## LiBe2GaSe4 in Pmn21
Boltzmann equation in r2SCAN+rVV10 results
relative coherence contribution to the lattice thermal conductivity at 300 K (BTE, r2SCAN): 0.65 %
ratio of κ_L in the most conductive direction to that in the least conductive at 300 K (Boltzmann transport, r²SCAN): 1.15
minimum over directions of the lattice thermal conductivity κ_l at 300 K from r2SCAN Boltzmann transport: 13.73 W/(m·K)
average relative linewidth ⟨Γ/ω⟩ at 300 K from the r2SCAN phonon Boltzmann equation: 0.73 %
average lattice thermal conductivity at 300 K (r2SCAN+rVV10): 14.7 W/(m·K)

## Th3PaC4 in C2/m, monoclinic
PBEsol results
shear modulus: 77 GPa
Young's modulus (Y): 196 GPa